Computed values

compound  system  functional  remark  shortest edge of the pseudocubic cell [Å]  middle edge of the pseudocubic cell [Å]  longest edge of the pseudocubic cell [Å]
ZrO₂:Si,Ti (6.25 and 6.25 cat%, respectively) in the monoclinic P21/c phase  0 GPa, Zr₂₈Si₂Ti₂O₆₄ quasirandom supercell, single configuration  DFT-PBEsol  not checked against measurements; the monoclinic phase is strongly distorted  5.093  5.112  5.323